First-principles data

- Nb4Co2N (niobium cobalt nitride) in Fd-3m: DFT (r2SCAN) (remark: without LO-TO splitting) highest optical phonon frequency at Γ 563 cm^-1
- InAsTe3 in P21/m: r2SCAN+rVV10 (remark: without LO-TO splitting) highest optical phonon frequency at Γ 196 cm^-1